First-principles data

Calculations on In on the Hg site (9-fold site) in Ca5Hg3 in Fmmm (substitution level 1/12) with r2SCAN meta-GGA yield a substitution energy of 0.2 eV. Calculations on Pd on the Ni site in Ti2Ni in Fd-3m (substitution level 1/8) with AM05 (remark: doubtful: it includes the strain energy of another functional's geometry) yield a substitution energy of -0.2 eV. Calculations on Ta on the Zr site (site 1 of 2) in HfZr4C5 in C2/m (substitution level 1/12) with HSE06 hybrid DFT yield a substitution energy of 0.1 eV. Calculations on Zr on the vanadium site (site 1 of 3) in NbVNi in Amm2 (substitution level 1/12) with PET-OMAD-S (machine-learned potential) yield a substitution energy of 1.3 eV. With r2SCAN meta-GGA, we obtain for O substituting for N in BaCo2N2 in I4/mcm (1 in 12) a substitution energy of -1.3 eV. Calculations on Sn on the Mg site in B3 MgSe (substitution level 1/27) with r2SCAN meta-GGA yield a substitution energy of 3.2 eV. Calculations on Ge substituting for N (6-fold site) in ZnHfN2 in P3m1 (1 in 18) with DFT-LDA (remark: doubtful: it includes the strain energy of another functional's geometry) yield a substitution energy of 5.4 eV. With r2SCAN meta-GGA, we obtain for Ni substituting for S in GaS in R-3m (1 in 14) (remark: doubtful: it includes the strain energy of another functional's geometry) a substitution energy of 3.5 eV. Calculations on Ag on the Mg site in MgYRh in Pnma (substitution level 1/8) with mBEEF (remark: doubtful: it includes the strain energy of another functional's geometry) yield a substitution energy of 0.3 eV. Calculations on Ni on the Cu site in CoCuAl2 in Fm-3m (substitution level 1/8) with BEEF-vdW yield a substitution energy of -1.0 eV. Calculations on Sn on the Ga site in GaVO4 in Cmcm (substitution level 1/6) with r2SCAN meta-GGA yield a substitution energy of 1.9 eV. Calculations on Al on the Sc site (site 1 of 2) in Sc6SnSe5 in C2/m (substitution level 1/24) with PET-OMat-S (machine-learned potential) yield a substitution energy of 2.4 eV. With r2SCAN meta-GGA, we obtain for Au on the Co site in HfCoSi in Pnma (substitution level 1/8) a substitution energy of 0.8 eV. Calculations on Cu on the Zn site in Be2ZnTe3 in Cc (substitution level 1/6) with DFT (PBEsol) yield a substitution energy of 1.1 eV. With DFT-LDA, we obtain for Sn on the In site in In2Bi2Te5 in P-3m1 (substitution level 1/8) (remark: doubtful: it includes the strain energy of another functional's geometry) a substitution energy of 0.1 eV. With PET-OMat-S (machine-learned potential), we obtain for Pt on the Ni site in Hf4NiSi in I422 (substitution level 1/4) a substitution energy of -1.4 eV.